Task: estimate the GGA-PBEsol result for a neutral Sc-on-Ge antisite in Sc2GeTe (R-3m) (28-atom cell, from the pure elements).
Answer: defect formation enthalpy ΔHf 3.72 eV

Task: estimate the r²SCAN result for a neutral Mo vacancy (VMo) (next to 2 Co, 10 Mo and 2 Ti) in intermetallic TiMo6Co (C2/m) (24-atom supercell, elemental reference states).
Answer: defect formation enthalpy ΔHf 2.98 eV

Q: What does MACE-MPA-0 (machine-learned potential) give for a neutral Mg vacancy (VMg) (14-fold site) in intermetallic CaMg6Cu6 (P6/mmm) (39-atom supercell, elemental reference states)?
A: The defect formation enthalpy ΔHf is 0.32 eV.

Q: What does SOGGA give for a neutral Cr vacancy (VCr) in intermetallic Nb2Cr (I4/mmm) (in the chromium-rich limit, using a cell of 27 atoms) (remark: doubtful: it includes the strain energy of another functional's geometry)?
A: The defect formation enthalpy ΔHf is 2.14 eV.

Q: What does SevenNet-0+D3(BJ) (machine-learned potential) give for neutral antisite S on the Se sublattice (SSe) (site 2 of 8) in TiSn4S2Se8 (P3m1) (60-atom supercell, elemental reference states)?
A: The defect formation enthalpy ΔHf is -0.19 eV.

Task: estimate the MS-B86bl result for a neutral La vacancy (VLa) in barium lanthanum aluminum oxide BaLaAl2O6 (Fm-3m) (40-atom supercell, elemental reference states) (remark: doubtful: it includes the strain energy of another functional's geometry).
Answer: defect formation enthalpy ΔHf 12.23 eV

Q: What does GGA-PBEsol give for neutral antisite Al on the As sublattice (AlAs) in Ga2Al2P3As (Cmm2) (32-atom supercell, elemental reference states) (remark: doubtful)?
A: The defect formation enthalpy ΔHf is 3.50 eV.

Q: What does HSE give for neutral antisite Ga on the In sublattice (GaIn) (next to 2 As and 2 Sb) in In2Ga3AsSb4 (Imm2) (30-atom supercell, elemental reference states) (remark: doubtful: it includes the strain energy of another functional's geometry)?
A: The defect formation enthalpy ΔHf is -0.06 eV.

Q: What does HSE give for neutral antisite P on the B sublattice (PB) in Ca3BPO3 (P63/mmc) (48-atom supercell, elemental reference states) (remark: doubtful: it includes the strain energy of another functional's geometry)?
A: The defect formation enthalpy ΔHf is 1.89 eV.

Task: estimate the LAK result for a neutral O vacancy (VO) (site 3 of 3) in tantalum(V) oxide (Pbam) (in the oxygen-rich limit, using a cell of 28 atoms) (remark: doubtful: it includes the strain energy of another functional's geometry).
Answer: defect formation enthalpy ΔHf 6.44 eV

Task: estimate the MACE-MPA-0 (machine-learned potential) result for neutral antisite Al on the P sublattice (AlP) (next to 3 Al and 1 Ga) in GaAl3P3As (Pm) (32-atom supercell, elemental reference states).
Answer: defect formation enthalpy ΔHf 2.73 eV

Task: estimate the r2SCAN+D3(BJ)-ATM result for a neutral Ca vacancy in Ca2Ag4Al5 (Fmmm) (33-atom cell, from the pure elements).
Answer: defect formation enthalpy ΔHf 3.02 eV

Task: estimate the DFT-LDA result for a neutral Pt vacancy (VPt) (next to 3 Se and 3 Te) in a sheet of Pt3Se4Te2 (27-atom supercell, elemental reference states) (remark: doubtful: it includes the strain energy of another functional's geometry).
Answer: defect formation enthalpy ΔHf 2.77 eV

Task: estimate the r²SCAN result for neutral antisite Au on the Ga sublattice (AuGa) (5-fold site) in intermetallic Sr2ScAu4Ga3 (P-4m2) (30-atom supercell, elemental reference states).
Answer: defect formation enthalpy ΔHf 0.30 eV

Task: estimate the BEEF-vdW result for a neutral Ga-on-In antisite (site 4 of 5) in In5GaSe6 (P3m1) (36-atom cell, from the pure elements) (remark: doubtful: it includes the strain energy of another functional's geometry).
Answer: defect formation enthalpy ΔHf -0.26 eV

Q: What does r²SCAN give for a neutral Ge vacancy (VGe) in gold zinc germanide Au4ZnGe (Fddd) (36-atom supercell, elemental reference states) (remark: doubtful: it includes the strain energy of another functional's geometry)?
A: The defect formation enthalpy ΔHf is 0.03 eV.

Task: estimate the AM05 result for a neutral Mg-on-Sc antisite in MgScPd6 (P4/mmm) (32-atom cell, from the pure elements) (remark: doubtful: it includes the strain energy of another functional's geometry).
Answer: defect formation enthalpy ΔHf 1.66 eV

Task: estimate the GGA-PBEsol result for neutral antisite Zn on the Pt sublattice (ZnPt) in intermetallic NbRhPtZn (I-4m2) (32-atom supercell, elemental reference states).
Answer: defect formation enthalpy ΔHf 1.49 eV

Q: What does GGA-PBEsol give for a neutral Rh vacancy (VRh) in intermetallic TiRh2Sn (I4/mmm) (32-atom supercell, elemental reference states)?
A: The defect formation enthalpy ΔHf is 1.70 eV.

Task: estimate the SevenNet-0 (machine-learned potential) result for neutral antisite In on the Al sublattice (InAl) (site 4 of 4) in In2Al2N3Sb (Pm) (32-atom supercell, elemental reference states) (remark: doubtful: it relaxed to a cell whose proportions differ from the given one's by over 8%).
Answer: defect formation enthalpy ΔHf 2.49 eV

Task: estimate the r2SCAN+SOC result for a neutral Ir vacancy (VIr) (site 1 of 3) in intermetallic Hf2Ir5Pt (Pbam) (32-atom supercell, elemental reference states) (remark: doubtful: it includes the strain energy of another functional's geometry).
Answer: defect formation enthalpy ΔHf 2.86 eV

Task: estimate the HSE result for a neutral In interstitial in SrLa5In6 (Immm) (24-atom cell, from the pure elements) (remark: doubtful: it includes the strain energy of another functional's geometry).
Answer: defect formation enthalpy ΔHf 1.49 eV

Task: estimate the GGA-PBEsol result for neutral antisite Pt on the Sc sublattice (PtSc) (4-fold site) in scandium platinum selenide Sc6PtSe2 (P-62m) (27-atom supercell, elemental reference states).
Answer: defect formation enthalpy ΔHf -0.70 eV

Task: estimate the r²SCAN result for a neutral Ni vacancy (VNi) (next to 4 In and 8 Ni) in intermetallic Ni6InSn (P4/mmm) (32-atom supercell, elemental reference states) (remark: doubtful: it includes the strain energy of another functional's geometry).
Answer: defect formation enthalpy ΔHf 0.98 eV

Q: What does PET-OMAD-S (machine-learned potential) give for a neutral Al vacancy (VAl) (site 4 of 6) in intermetallic Ta2NbNi3Al6 (Cm) (36-atom supercell, elemental reference states)?
A: The defect formation enthalpy ΔHf is 2.44 eV.

Task: estimate the GGA-PBEsol result for neutral H in an interstitial position (H_{i}) in yttrium hafnium antimonide YHfSb (P4/nmm) (24-atom supercell, elemental reference states).
Answer: defect formation enthalpy ΔHf -0.84 eV

Task: estimate the GGA-PBEsol result for neutral antisite Hf on the Ga sublattice (HfGa) in intermetallic Hf6RuGa2 (P-62m) (27-atom supercell, elemental reference states).
Answer: defect formation enthalpy ΔHf 1.53 eV

Task: estimate the r2SCAN+rVV10 result for neutral interstitial Mo (Mo_{i}) in W2Mo2STe7 (P1) (24-atom supercell, elemental reference states).
Answer: defect formation enthalpy ΔHf 3.09 eV

Q: What does DFT-LDA give for a neutral Zr-on-Ti antisite in Hf3ZrTi2N6 (P4/mmm) (48-atom cell, from the pure elements) (remark: doubtful: it includes the strain energy of another functional's geometry)?
A: The defect formation enthalpy ΔHf is -0.41 eV.

Task: estimate the r2SCAN+D3(BJ)-ATM result for a neutral Ti-on-Be antisite in BeTi (Pm-3m) (64-atom cell, Be-rich).
Answer: defect formation enthalpy ΔHf 2.08 eV

Q: What does GGA-PBEsol give for a neutral B vacancy (VB) (site 2 of 4) in GaB2P3 (P3m1) (48-atom supercell, elemental reference states)?
A: The defect formation enthalpy ΔHf is 3.12 eV.

Task: estimate the GGA-PBEsol result for a neutral H vacancy (VH) in CsAsH (C2/m) (54-atom supercell, elemental reference states).
Answer: defect formation enthalpy ΔHf 0.53 eV